First-principles data

compound & case & theory & remark & result \\
\hline
amorphous In-Ga oxide (In:Ga = 1:5) & H atom (of a hydroxyl; nearest O at 0.987 and 1.68 Å; its O has Ga at 1.84 Å (which has 4 O), In at 2.10 Å (6 O)) at interstitial H (charge -1; as a hydroxyl; nearest metals Ga at 2.2 Å, In at 2.6 Å, Ga at 2.8 Å, Ga at 2.8 Å and Ga at 3.1 Å) & r2SCAN & such values missed their lab check, which had only other elements; a learned potential made the glass; metals trap two of the electrons, and in HSE06 such forms are almost never as stable as charge +1; includes a lasting rearrangement of the glass & nuclear quadrupole coupling constant C_Q of ²H 0.220 MHz; EFG asymmetry parameter η 0.10 \\
O-vacancy defect with NH added, near the a-HfO$_{2}$/a-In$_{2}$O$_{3}$ heterointerface & 0.0 Å into the amorphous HfO2 from interface 1 & TASK & one site in one model; shallow levels aren't counted; the passivant doesn't stay bonded at the defect; the defect moves or rebonds away from this site; a nearby site is lower; a lower state of another sort isn't counted; includes a wider rearrangement of the stack; its depth differs with its charge & stable charge state at the VBM of amorphous In$_{2}$O$_{3}$ 5 e \\